Computed values

We ran r2SCAN on the (11-20) Mg2RhCu3 surface (R-3m, rhombohedral) and found that its surface energy γ is 1.56 J m⁻².

We ran rev-vdW-DF2 on Ni(ClO4)2 (R-3) (remark: the magnetic order is undecided) and found that its site magnetic moment (max.) is 1.57 Bohr magnetons, its μ_0M_s is 0.16 T and its E(lowest non-FM order) − E(FM) is 0.0 meV per magnetic atom.

When the (100) surface of Ba2CaMoO6 (Fm-3m) is calculated with the study of adsorption in HSE06+D4 (starting from r2SCAN's structures), the E_ads of CO (HSE06+D4) is -0.44 eV.

When A-type Dy2O3 is calculated with HSE06 (remark: 4f levels left out), the calculated VBM–CBM gap is 5.75 eV. In the lab, Dy2O3 (Ia-3) shows a band gap of 5.0 eV.